Hg2Th [P63/mmc]
functional: DFT (r2SCAN)
mass density: 13.55 g/cc
decomposition energy ΔEd (compound minus competing phases): -62 meV/atom
cohesive energy: 2.65 eV per atom
density of states at the Fermi level: 0.26 per eV per atom

RhTe4 [P21/c]
functional: DFT (r2SCAN)
mass density: 7.14 g/cc
decomposition energy ΔEd (compound minus competing phases): 45 meV/atom
cohesive energy: 3.15 eV per atom
density of states at the Fermi level: 0.30 per eV per atom

LuHoS3 [Cmcm]
functional: r²SCAN+rVV10
mass density: 6.70 g/cc
decomposition energy ΔEd (compound minus competing phases): 5 meV/atom

HgNa2S2 [I4/mmm]
functional: DFT (r2SCAN)
mass density: 2.86 g/cc
cohesive energy: 2.60 eV per atom

ZnNb [P4/nmm]
functional: DFT (r2SCAN)
mass density: 7.88 g/cc
cohesive energy: 3.85 eV per atom
density of states at the Fermi level: 0.90 per eV per atom

RhThAsN [P4/nmm]
functional: DFT (r2SCAN)
mass density: 9.76 g/cc
decomposition energy ΔEd (compound minus competing phases): -133 meV/atom
cohesive energy: 6.18 eV per atom
density of states at the Fermi level: 0.41 per eV per atom

SnZrF6 [P2/c]
functional: r²SCAN+rVV10
mass density: 5.01 g/cc
decomposition energy ΔEd (compound minus competing phases): -6 meV/atom
cohesive energy: 5.32 eV per atom
observed: SnZrF6 (phase not stated): density 4.21 g/cm³ (298 K)

Au3Ca8 [R-3m]
functional: DFT (r2SCAN)
mass density: 3.83 g/cc
cohesive energy: 2.90 eV per atom